r2SCAN+rVV10 predicts that the point defect Zn_In in Pd2InO4 (C2/c, No. 15) (1 out of 4) (remark: doubtful: it includes the strain energy of another functional's geometry) has a substitution energy of 2.4 eV.

HSE06 hybrid DFT gives the point defect Sc_Ta (4-fold site) in Ta3Si (P1, No. 1) (1 out of 24) (remark: doubtful: it includes the strain energy of another functional's geometry) a substitution energy of 0.2 eV.

rSCAN predicts that Mo substituting for W in Co2WSi3 (P-4m2) (1 in 4) (remark: doubtful: it includes the strain energy of another functional's geometry) has a substitution energy of -0.3 eV.

PET-OMat-S (machine-learned potential) gives the point defect Ag_Al in γ-titanium aluminide (1 out of 16) a substitution energy of 0.8 eV.

PET-OMat-S (machine-learned potential) predicts that the point defect Pt_Pd (11-fold site) in ZrPd6Si4 (P-6m2, No. 187) (1 out of 36) has a substitution energy of -0.1 eV.

MACE-MPA-0+D3(BJ) (machine-learned potential) predicts that the point defect As_S (site 4 of 5) in ordered ZrSnS2.5Se1.5 (P3m1, No. 156) (1 out of 20) has a substitution energy of 2.3 eV.

r2SCAN meta-GGA gives the point defect Mn_Fe in Fe4Pd5 (I4/mmm, No. 139) (1 out of 12) (remark: doubtful: the result may have an error that comes from the set-up or the analysis) a substitution energy of -0.8 eV.

HSE06 hybrid DFT predicts that the point defect S_O in Sc6Al2O (Fm-3m, No. 225) (1 out of 4) has a substitution energy of 2.9 eV.

DFT (PBEsol) gives the point defect Pt_Ag (next to 12 Ag) in Ag2Al (P4/nmm, No. 129) (1 out of 16) a substitution energy of -0.1 eV.

DFT (PBEsol) gives Ga substituting for Zn (site 2 of 4) in BeZn7Te8 (Amm2) (1 in 14) a substitution energy of 1.0 eV.

r2SCAN+D3(BJ)-ATM gives the point defect Ag_Ca in dicalcium aluminate (Ima2, No. 46) (1 out of 8) a substitution energy of 7.4 eV.

HSE06 hybrid DFT gives the point defect Se_Ag in orthorhombic AgCNS (1 out of 8) (remark: doubtful: it includes the strain energy of another functional's geometry) a substitution energy of 2.3 eV.

TM gives the point defect N_O (next to 1 Ge, 1 Hf and 1 Si) in HfGeSi2O8 (Cmm2, No. 35) (1 out of 16) (remark: doubtful: it includes the strain energy of another functional's geometry) a substitution energy of 4.7 eV.

MS-PBEl predicts that Pb substituting for In in Ti3Ir4In (P4/mmm) (1 in 4) (remark: doubtful: it includes the strain energy of another functional's geometry) has a substitution energy of 1.4 eV.

r2SCAN meta-GGA gives the point defect Cu_Pt (site 1 of 4) in Ti2Pt9Ge (P4/mmm, No. 123) (1 out of 18) a substitution energy of 0.3 eV.

HSE06 hybrid DFT gives the point defect Ni_Pt in CoPtGe4 (R-3m, No. 166) (1 out of 4) (remark: doubtful: it includes the strain energy of another functional's geometry) a substitution energy of 0.7 eV.

DFT-LDA gives the point defect Os_Fe (site 3 of 5) in Fe10O11 (P-1, No. 2) (1 out of 20) (remark: not the ground state; doubtful: it includes the strain energy of another functional's geometry) a substitution energy of 2.4 eV.

DFT (PBEsol) predicts that the point defect Sb_S (site 3 of 3) in Pb6S5Se (Pmmm, No. 47) (1 out of 10) has a substitution energy of 2.0 eV.

r2SCAN meta-GGA gives Cs substituting for Rb (site 1 of 2) in RbCl (R3m) (1 in 14) a substitution energy of 0.0 eV.

r2SCAN+rVV10 predicts that the point defect Pb_In (site 2 of 2) in Y9In3N2 (P-3m1, No. 164) (1 out of 6) has a substitution energy of 0.1 eV.

optB88-vdW gives the point defect Te_Se (site 1 of 4) in 6R-tantalum diselenide (R3m, No. 160) (1 out of 16) (remark: doubtful: it includes the strain energy of another functional's geometry) a substitution energy of 0.7 eV.

DFT (PBEsol) predicts that P substituting for Te (5-fold site) in Na2PtTe2 (Cmc21) (1 in 12) has a substitution energy of 1.0 eV.

r2SCAN+rVV10 gives the point defect Ag_W in tungsten digermanide (I4/mmm, No. 139) (1 out of 9) a substitution energy of 2.2 eV.

HSE06 hybrid DFT gives the point defect As_Sb (4-fold site) in Sr2Ag4BiSb3 (C222, No. 21) (1 out of 9) (remark: doubtful: it includes the strain energy of another functional's geometry) a substitution energy of 0.2 eV.